An O atom (neighbours In at 2.11 Å (which has 5 O), Zn at 2.13 Å (5 O), In at 2.16 Å (5 O), In at 2.23 Å (6 O); 3.18 Å from the defect) at an O vacancy holding one H (charge 0; as H on metal; the missing O was bonded to 1 In, 2 Ga and 1 Zn; nearest metals Ga at 1.8 Å, In at 1.9 Å, Zn at 2.6 Å, Ga at 2.6 Å and In at 3.6 Å) in amorphous indium gallium zinc oxide with an atomic ratio of In:Ga:Zn = 1:2:1 was studied in HSE06 on r2SCAN geometries (remark: not checked against measurements; a learned potential made the glass; this form is never the stable one in HSE06), where its isotropic ¹⁷O hyperfine coupling equals -25.8 MHz, its principal ¹⁷O hyperfine value (smallest in size) equals -15.8 MHz, its principal ¹⁷O hyperfine value (middle in size) equals -16.0 MHz and its principal ¹⁷O hyperfine value (largest in size) equals -45.7 MHz.
Within r²SCAN, an O atom (neighbours Ga at 1.85 Å (which has 4 O), Ga at 1.89 Å (3 O), Ga at 1.97 Å (5 O); 2.77 Å from the defect) at an O vacancy holding one H (charge 0; as H on metal; the missing O was bonded to 3 Ga; nearest metals Ga at 1.6 Å, Ga at 2.0 Å, Ga at 2.1 Å, Zn at 3.2 Å and Zn at 3.3 Å) in a-GaZnO (Ga:Zn = 1:1) (remark: not checked against measurements; a learned potential made the glass; it may ionize in a larger cell; this form is never the stable one in HSE06) is found to have an isotropic ¹⁷O hyperfine coupling of -76.0 MHz, a principal ¹⁷O hyperfine value (smallest in size) of -62.0 MHz, a principal ¹⁷O hyperfine value (middle in size) of -62.0 MHz and a principal ¹⁷O hyperfine value (largest in size) of -105 MHz.
An O atom (neighbours Zn at 1.85 Å (which has 4 O), Ga at 2.07 Å (4 O), In at 2.12 Å (5 O), In at 2.13 Å (6 O); 2.95 Å from the defect) at an O vacancy (charge +1; the missing O was bonded to 3 Ga; nearest metals Ga at 1.8 Å, Ga at 2.1 Å, Ga at 3.0 Å, Zn at 3.1 Å and Ga at 3.5 Å) in amorphous indium gallium zinc oxide with an atomic ratio of In:Ga:Zn = 1:4:1 was studied in r²SCAN (remark: not checked against measurements; a learned potential made the glass; this form is never the stable one in HSE06), where its isotropic ¹⁷O hyperfine coupling equals -66.9 MHz, its principal ¹⁷O hyperfine value (smallest in size) equals -60.7 MHz, its principal ¹⁷O hyperfine value (middle in size) equals -60.8 MHz and its principal ¹⁷O hyperfine value (largest in size) equals -79.2 MHz.
An O atom (neighbours Ga at 1.83 Å (which has 4 O), Ga at 1.94 Å (4 O), Ga at 2.09 Å (5 O); 3.92 Å from the defect) at an O vacancy (charge +1; the missing O was bonded to 4 Ga; nearest metals Ga at 1.8 Å, Ga at 2.0 Å, Ga at 2.2 Å, Ga at 2.4 Å and Ga at 3.0 Å) in a-GaZnO (Ga:Zn = 5:1) was studied in LAK on r2SCAN geometries (remark: not checked against measurements; a learned potential made the glass; this form is never the stable one in HSE06), where its isotropic ¹⁷O hyperfine coupling equals -117 MHz, its principal ¹⁷O hyperfine value (smallest in size) equals -107 MHz, its principal ¹⁷O hyperfine value (middle in size) equals -108 MHz and its principal ¹⁷O hyperfine value (largest in size) equals -137 MHz.
Within LAK on r2SCAN geometries, an O atom (neighbours Zn at 2.03 Å (which has 5 O), In at 2.09 Å (4 O), Zn at 2.20 Å (5 O), In at 2.21 Å (6 O); 3.37 Å from the defect) at an O vacancy holding one H (charge 0; as H on metal; the missing O was bonded to 1 In, 1 Ga and 2 Zn; nearest metals Ga at 1.8 Å, Zn at 1.9 Å, Zn at 2.2 Å, In at 2.4 Å and Zn at 3.4 Å) in amorphous InGaZnO4 (cooled at 270 K/ps) (remark: not checked against measurements; a learned potential made the glass; it may ionize in a larger cell; this form is never the stable one in HSE06) is found to have an isotropic ¹⁷O hyperfine coupling of -36.0 MHz, a principal ¹⁷O hyperfine value (smallest in size) of -27.3 MHz, a principal ¹⁷O hyperfine value (middle in size) of -27.5 MHz and a principal ¹⁷O hyperfine value (largest in size) of -53.4 MHz.
Within LAK on r2SCAN geometries, an O atom (neighbours Zn at 1.85 Å (which has 3 O), In at 2.06 Å (4 O), In at 2.10 Å (6 O); 3.24 Å from the defect) at an O vacancy with one H 6.0 Å away (charge 0; as H on metal; the missing O was bonded to 1 In and 2 Ga; the metals nearest to the vacant site are In at 2.0 Å, Zn at 2.2 Å, Ga at 2.5 Å, Ga at 3.0 Å and In at 3.1 Å) in amorphous In-Ga-Zn oxide (In:Ga:Zn = 2:3:1) (remark: not checked against measurements; a learned potential made the glass; this form is never the stable one in HSE06) is found to have an isotropic ¹⁷O hyperfine coupling of -63.0 MHz, a principal ¹⁷O hyperfine value (smallest in size) of -53.2 MHz, a principal ¹⁷O hyperfine value (middle in size) of -53.4 MHz and a principal ¹⁷O hyperfine value (largest in size) of -82.3 MHz.
Within LAK on r2SCAN geometries, an O atom (neighbours Ga at 1.94 Å (which has 4 O), Zn at 2.05 Å (4 O), In at 2.11 Å (6 O); 2.52 Å from the defect) at an O vacancy holding one H (charge 0; as H on metal; the missing O was bonded to 2 In and 1 Ga; nearest metals Ga at 1.6 Å, In at 1.7 Å, Ga at 3.3 Å, In at 3.4 Å and Zn at 3.5 Å) in amorphous indium gallium zinc oxide with an atomic ratio of In:Ga:Zn = 2:1:2 (remark: not checked against measurements; a learned potential made the glass; it may ionize in a larger cell; this form is never the stable one in HSE06) is found to have an isotropic ¹⁷O hyperfine coupling of -48.1 MHz, a principal ¹⁷O hyperfine value (smallest in size) of -36.7 MHz, a principal ¹⁷O hyperfine value (middle in size) of -37.1 MHz and a principal ¹⁷O hyperfine value (largest in size) of -70.5 MHz.
Within r²SCAN, an O atom (neighbours Ga at 1.86 Å (which has 4 O), Ga at 1.89 Å (3 O), Zn at 1.91 Å (4 O); 3.02 Å from the defect) at an O vacancy holding one H (charge 0; as H on metal; the missing O was bonded to 1 In, 1 Ga and 1 Zn; nearest metals In at 2.0 Å, Zn at 2.2 Å, Ga at 2.4 Å, Zn at 3.1 Å and Zn at 3.2 Å) in amorphous indium gallium zinc oxide with an atomic ratio of In:Ga:Zn = 1:1:2 (remark: not checked against measurements; a learned potential made the glass; it may ionize in a larger cell; this form is never the stable one in HSE06) is found to have an isotropic ¹⁷O hyperfine coupling of -53.1 MHz, a principal ¹⁷O hyperfine value (smallest in size) of -46.1 MHz, a principal ¹⁷O hyperfine value (middle in size) of -46.5 MHz and a principal ¹⁷O hyperfine value (largest in size) of -66.8 MHz.
Within r²SCAN, an O atom (neighbours Ga at 1.85 Å (which has 4 O), Ga at 2.13 Å (5 O), In at 2.22 Å (4 O), In at 2.61 Å (4 O); 2.95 Å from the defect) at an O vacancy with one H 2.4 Å away (charge 0; as H on metal; the missing O was bonded to 2 In, 1 Ga and 1 Zn; the metals nearest to the vacant site are In at 2.0 Å, In at 2.1 Å, Ga at 2.2 Å, Zn at 2.5 Å and Zn at 3.6 Å) in amorphous indium gallium zinc oxide with an atomic ratio of In:Ga:Zn = 1:3:2 (remark: not checked against measurements; a learned potential made the glass; this form is never the stable one in HSE06) is found to have an isotropic ¹⁷O hyperfine coupling of -134 MHz, a principal ¹⁷O hyperfine value (smallest in size) of -121 MHz, a principal ¹⁷O hyperfine value (middle in size) of -122 MHz and a principal ¹⁷O hyperfine value (largest in size) of -160 MHz.
An O atom (neighbours Zn at 1.85 Å (which has 3 O), In at 2.07 Å (4 O), Zn at 2.16 Å (4 O), Zn at 2.18 Å (5 O); 3.18 Å from the defect) at an O vacancy holding one H (charge 0; as H on metal; the missing O was bonded to 2 Ga and 2 Zn; nearest metals Ga at 1.8 Å, Ga at 2.1 Å, Zn at 2.5 Å, Zn at 2.9 Å and Zn at 2.9 Å) in amorphous indium gallium zinc oxide with an atomic ratio of In:Ga:Zn = 1:3:6 was studied in r²SCAN (remark: not checked against measurements; a learned potential made the glass; this form is never the stable one in HSE06), where its isotropic ¹⁷O hyperfine coupling equals -44.4 MHz, its principal ¹⁷O hyperfine value (smallest in size) equals -29.4 MHz, its principal ¹⁷O hyperfine value (middle in size) equals -29.7 MHz and its principal ¹⁷O hyperfine value (largest in size) equals -74.2 MHz.
Within HSE06 on r2SCAN geometries, an O atom (neighbours Ga at 1.82 Å (which has 3 O), Zn at 1.93 Å (5 O), Zn at 1.94 Å (4 O); 2.26 Å from the defect) at an O vacancy holding one H (charge 0; as H on metal; the missing O was bonded to 2 Ga and 2 Zn; nearest metals Ga at 1.8 Å, Zn at 1.8 Å, Zn at 2.5 Å, Ga at 2.6 Å and Zn at 3.3 Å) in amorphous indium gallium zinc oxide with an atomic ratio of In:Ga:Zn = 1:1:4 (remark: not checked against measurements; a learned potential made the glass; it may ionize in a larger cell; this form is never the stable one in HSE06) is found to have an isotropic ¹⁷O hyperfine coupling of -32.9 MHz, a principal ¹⁷O hyperfine value (smallest in size) of -15.9 MHz, a principal ¹⁷O hyperfine value (middle in size) of -16.2 MHz and a principal ¹⁷O hyperfine value (largest in size) of -66.6 MHz.
Within HSE06 on r2SCAN geometries, an O atom (neighbours Ga at 1.86 Å (which has 4 O), Ga at 1.89 Å (3 O), Zn at 1.98 Å (4 O); 3.79 Å from the defect) at an O vacancy holding one H (charge 0; as H on metal; the missing O was bonded to 2 Ga and 1 Zn; nearest metals Ga at 1.8 Å, Ga at 1.9 Å, Zn at 3.3 Å, Ga at 3.3 Å and Ga at 3.3 Å) in a-GaZnO (Ga:Zn = 2:1) (remark: not checked against measurements; a learned potential made the glass; the structure isn't a minimum in HSE06; it may ionize in a larger cell; this form is never the stable one in HSE06) is found to have an isotropic ¹⁷O hyperfine coupling of -99.0 MHz, a principal ¹⁷O hyperfine value (smallest in size) of -88.0 MHz, a principal ¹⁷O hyperfine value (middle in size) of -88.0 MHz and a principal ¹⁷O hyperfine value (largest in size) of -122 MHz.
An O atom (neighbours In at 2.08 Å (which has 4 O), In at 2.09 Å (4 O), In at 2.18 Å (6 O); 2.89 Å from the defect) at an O vacancy with one H 3.4 Å away (charge 0; as H on metal; the missing O was bonded to 2 In and 1 Ga; the metals nearest to the vacant site are In at 2.0 Å, In at 2.1 Å, In at 3.4 Å, In at 3.5 Å and In at 3.7 Å) in a-InGaO (In:Ga = 3:1) was studied in LAK on r2SCAN geometries (remark: not checked against measurements; a learned potential made the glass; this form is never the stable one in HSE06), where its isotropic ¹⁷O hyperfine coupling equals -102 MHz, its principal ¹⁷O hyperfine value (smallest in size) equals -79.0 MHz, its principal ¹⁷O hyperfine value (middle in size) equals -80.0 MHz and its principal ¹⁷O hyperfine value (largest in size) equals -149 MHz.
An O atom (neighbours Ga at 1.83 Å (which has 4 O), Ga at 1.84 Å (4 O), In at 2.16 Å (4 O); 3.11 Å from the defect) at an O vacancy holding one H (charge 0; as H on metal; the missing O was bonded to 1 In and 2 Ga; nearest metals Ga at 1.7 Å, In at 2.1 Å, Ga at 2.4 Å, In at 3.0 Å and Ga at 3.6 Å) in a-InGaO (In:Ga = 1:2) was studied in HSE06 on r2SCAN geometries (remark: not checked against measurements; a learned potential made the glass; it may ionize in a larger cell; this form is never the stable one in HSE06), where its isotropic ¹⁷O hyperfine coupling equals -56.6 MHz, its principal ¹⁷O hyperfine value (smallest in size) equals -49.6 MHz, its principal ¹⁷O hyperfine value (middle in size) equals -49.7 MHz and its principal ¹⁷O hyperfine value (largest in size) equals -70.4 MHz.